Calculated properties

1. substitutional Hf on the S site in freestanding 2H-WS2 monolayer: HSE06 (remark: the carrier is lower when delocalised; such values missed their lab check) transition level above valence band (0/-1) 2.74 eV, transition level below conduction band (0/-1) -0.38 eV, transition level relative to the vacuum level (0/-1) -3.37 eV
2. α-SnO, Mo_i: r²SCAN+rVV10 with HSE06 band edges (remark: an unsure finite-size correction; a lower state may be missing; less sure for a partly filled d or f shell; this method missed its lab check) transition level above valence band (+1/0) 0.23 eV, transition level below conduction band (+1/0) 0.04 eV
3. Mo atom inserted into amorphous La2O3, mean of per-cell minimum-energy sites: HSE06 on r²SCAN geometries (remark: not checked against measurements; a learned potential made the glass; charge or spin leaves the guest in some cells; this method may prefer other sites) transition level above valence band (+3/+1) 3.59 eV
4. freestanding 1T-PtS2 monolayer with one Sb adatom: HSE06 (remark: such values missed their lab check) transition level above valence band (+1/0) 0.94 eV, transition level below conduction band (+1/0) 1.75 eV, transition level relative to the vacuum level (+1/0) -6.08 eV, transition level above valence band (0/-1) 1.60 eV, transition level below conduction band (0/-1) 1.09 eV, transition level relative to the vacuum level (0/-1) -5.42 eV
5. zinc-blende GeSi, K_Si: HSE06 (remark: not converged with the cell's size) transition level above valence band (+1/0) 0.38 eV, transition level below conduction band (+1/0) 0.71 eV, transition level above valence band (0/-1) 0.74 eV, transition level below conduction band (0/-1) 0.36 eV
6. zinc-blende BN, Cl_i: r²SCAN with HSE06 band edges (remark: a lower state may be missing; not converged with the cell's size; the host's gap may be too narrow) transition level above valence band (0/-1) 4.63 eV, transition level below conduction band (0/-1) 1.16 eV
7. zinc-blende CdS (#216), Hf_Cd: DD-RSH-CAM + a hydrogenic model with r²SCAN's band mass (remark: spin-orbit coupling matters here, and is left out; less sure for a partly filled d or f shell) transition level above valence band (+2/+1) 2.57 eV, transition level below conduction band (+2/+1) 0.11 eV, transition level above valence band (+1/0) 2.65 eV, transition level below conduction band (+1/0) 0.03 eV
8. c-Si, B_i: G₀W₀@r²SCAN + r²SCAN relaxation energies (remark: a lower state may be missing; the guest may have taken a host atom's site; not converged with the cell's size; not checked against measurements) transition level above valence band (+1/-1) 1.06 eV
9. substitutional Zn on the Mo site in freestanding 2H-MoS2 monolayer: dielectric-dependent range-separated hybrid r²SCAN (remark: such values missed their lab check) transition level above valence band (+1/0) 0.55 eV, transition level below conduction band (+1/0) 2.20 eV, transition level relative to the vacuum level (+1/0) -6.11 eV, transition level above valence band (0/-1) 1.44 eV, transition level below conduction band (0/-1) 1.31 eV, transition level relative to the vacuum level (0/-1) -5.22 eV
10. m-ZrO2, Co_Zr, most stable geometry for each charge state: DD-r²SCAN (remark: not checked against measurements) transition level above valence band (0/-1) 1.33 eV, pressure coefficient of the transition level's height above the valence band (0/-1) -4 meV/GPa, pressure coefficient of the transition level's depth below the conduction band (0/-1) 6 meV/GPa
11. Y adatom on a freestanding 2H-MoSe2 monolayer: r²SCAN+rVV10 (remark: such values missed their lab check) transition level above valence band (+2/+1) 0.10 eV, transition level below conduction band (+2/+1) 1.47 eV, transition level relative to the vacuum level (+2/+1) -5.48 eV
12. Co atom inserted into amorphous TiO2, mean of per-cell minimum-energy sites: PBEsol on r²SCAN geometries (remark: not checked against measurements; a learned potential made the glass) transition level above valence band (+3/+2) 1.29 eV
13. tetragonal perovskite TiBaO3, H_O, site 1b, first coordination shell 2 × Ti, average site–Ti distance 2.05 Å: HSE06 (remark: the perfect host is probably unstable at 0 K; the host's gap is unsure; this method missed its lab check) transition level above valence band (+1/0) 3.10 eV, transition level below conduction band (+1/0) 0.27 eV
14. cubic Sc2O3, Si_i: G₀W₀@r²SCAN + r²SCAN relaxation energies (remark: a lower state may be missing; a charge may not be stable; the host's gap may be too narrow; not converged with the cell's size; not checked against measurements) transition level above valence band (0/-1) 5.33 eV, transition level above valence band (-1/-2) 5.19 eV
15. Al3YN4 (#8), Cu_Y, alloy with an ordered atomic arrangement: r²SCAN with HSE06 band edges (remark: less sure for a partly filled d or f shell; the host's gap may be too narrow; this method missed its lab check) transition level above valence band (+2/0) 0.85 eV, transition level below conduction band (+2/0) 2.86 eV, transition level above valence band (0/-1) 1.80 eV, transition level below conduction band (0/-1) 1.91 eV, transition level above valence band (-1/-2) 2.95 eV, transition level below conduction band (-1/-2) 0.76 eV
16. fluorite CeO2, Mo_i: r²SCAN with HSE06 band edges (remark: a lower state may be missing; less sure for a partly filled d or f shell; r2SCAN misplaces the host's 4f levels; an unsure finite-size correction; the host's gap may be too narrow) transition level above valence band (+6/+4) 1.12 eV, transition level below conduction band (+6/+4) 2.50 eV, transition level above valence band (+4/+2) 1.73 eV, transition level below conduction band (+4/+2) 1.90 eV
17. ZrHfO4 (#2), Ga_Zr, alloy with an ordered atomic arrangement: HSE06 (remark: a charge may not be stable; the carriers may be the host's own; the host's gap may be too narrow; not checked against measurements) transition level above valence band (-1/-3) 5.41 eV, transition level below conduction band (-1/-3) 0.04 eV
18. α-Al2O3 (R-3c), interstitial W: r²SCAN with HSE06 band edges (remark: a lower state may be missing; spin-orbit coupling matters here, and is left out; less sure for a partly filled d or f shell; the host's gap may be too narrow) transition level above valence band (+2/+1) 5.53 eV, transition level below conduction band (+2/+1) 2.58 eV, transition level above valence band (+1/0) 6.31 eV, transition level below conduction band (+1/0) 1.80 eV, transition level above valence band (0/-2) 7.22 eV, transition level below conduction band (0/-2) 0.89 eV
19. anatase (TiO2), Al_i: r²SCAN with HSE06 band edges + a hydrogenic model with r²SCAN's band mass (remark: a lower state may be missing; the host's gap is unsure) transition level above valence band (+3/+2) 3.59 eV, transition level below conduction band (+3/+2) 0.04 eV, transition level above valence band (+2/+1) 3.62 eV, transition level below conduction band (+2/+1) 0.02 eV, transition level above valence band (+1/0) 3.63 eV, transition level below conduction band (+1/0) 0.00 eV
20. bixbyite In2O3 (#206), O_i–O_i, most stable geometry for each charge state: HSE06 (remark: not checked against measurements) transition level above valence band (0/-2) 2.41 eV, pressure coefficient of the transition level's height above the valence band (0/-2) 6 meV/GPa, pressure coefficient of the transition level's depth below the conduction band (0/-2) 31 meV/GPa
21. HfO2 (#29), Ta_Hf, spin magnetic moments of 1 and 0 μB in charge states -4 and -5, respectively: DD-r²SCAN (remark: an unsure charge correction; the host itself traps this carrier about as well) transition level above valence band (-4/-5) 6.24 eV, transition level below conduction band (-4/-5) 0.64 eV
22. substitutional Sn on the S site in freestanding 1T-SnS2 monolayer: r²SCAN+rVV10 + SOC (remark: the same atoms are lower as another defect; such values missed their lab check) transition level above valence band (+2/+1) 0.37 eV, transition level below conduction band (+2/+1) 1.58 eV, transition level relative to the vacuum level (+2/+1) -6.74 eV, transition level above valence band (+1/0) 1.04 eV, transition level below conduction band (+1/0) 0.92 eV, transition level relative to the vacuum level (+1/0) -6.08 eV
23. GeSi3 (P-4m2), interstitial Al, an ordered alloy: r²SCAN with HSE06 band edges + a hydrogenic model with r²SCAN's band mass (remark: a lower state may be missing; this method missed its lab check) transition level above valence band (+1/0) 0.90 eV, transition level below conduction band (+1/0) 0.03 eV
24. W-Se vacancy pair on neighboring sites in free-standing single-layer 2H-WSe2: dielectric-dependent range-separated hybrid r²SCAN (remark: such values missed their lab check) transition level above valence band (+1/0) 0.30 eV, transition level below conduction band (+1/0) 2.28 eV, transition level relative to the vacuum level (+1/0) -5.47 eV, transition level above valence band (0/-1) 1.33 eV, transition level below conduction band (0/-1) 1.25 eV, transition level relative to the vacuum level (0/-1) -4.44 eV
25. cubic diamond (C), Mg_C: r²SCAN with HSE06 band edges (remark: the host's gap may be too narrow) transition level above valence band (+1/0) 1.48 eV, transition level below conduction band (+1/0) 3.82 eV, transition level above valence band (0/-1) 2.25 eV, transition level below conduction band (0/-1) 3.05 eV
26. ZnGaInO4 (#10), N_O–V_O, cation-ordered cell, minimum-energy defect configuration for every charge state: HSE06 (remark: the pair may not be bound; its two charges lie on unlike sites or axes; not checked against measurements) transition level above valence band (+2/+1) 1.09 eV, pressure coefficient of the transition level's height above the valence band (+2/+1) -44 meV/GPa, pressure coefficient of the transition level's depth below the conduction band (+2/+1) 67 meV/GPa
27. A-type La2O3, Er_La: HSE06 (remark: r2SCAN misplaces the host's 4f levels; the carriers may be the host's own; a charge may not be stable; the host's gap may be too narrow) transition level above valence band (+2/0) 0.97 eV, transition level below conduction band (+2/0) 4.30 eV
28. 2H-AlN, Cr_i: HSE06 (remark: a lower state may be missing; less sure for a partly filled d or f shell; the host's gap may be too narrow; this method missed its lab check) transition level above valence band (+3/+2) 1.77 eV, transition level below conduction band (+3/+2) 3.83 eV, transition level above valence band (+2/+1) 2.88 eV, transition level below conduction band (+2/+1) 2.72 eV, transition level above valence band (+1/0) 4.45 eV, transition level below conduction band (+1/0) 1.15 eV
29. ZB InAs, Fe_In: DD-RSH-CAM (remark: spin-orbit coupling matters here, and is left out; less sure for a partly filled d or f shell; this method missed its lab check) transition level above valence band (0/-1) 0.27 eV, transition level below conduction band (0/-1) 0.27 eV
30. CH on Te's site in free-standing monolayer 2H-MoTe2: dielectric-dependent range-separated hybrid r²SCAN (remark: such values missed their lab check) transition level above valence band (0/-1) 0.65 eV, transition level below conduction band (0/-1) 1.26 eV, transition level relative to the vacuum level (0/-1) -4.75 eV
31. beta-SiC, O_C, most stable geometry for each charge state: DD-r²SCAN (remark: not checked against measurements) transition level above valence band (+2/+1) 2.20 eV, pressure coefficient of the transition level's height above the valence band (+2/+1) 4 meV/GPa, pressure coefficient of the transition level's depth below the conduction band (+2/+1) -5 meV/GPa
32. beta-Ga2O3 (#12), N_O–H_i, most stable geometry for each charge state: DD-r²SCAN (remark: the pair may not be bound; its two charges lie on unlike sites or axes; not checked against measurements) transition level above valence band (+3/+2) 1.54 eV, pressure coefficient of the transition level's height above the valence band (+3/+2) -9 meV/GPa, pressure coefficient of the transition level's depth below the conduction band (+3/+2) 53 meV/GPa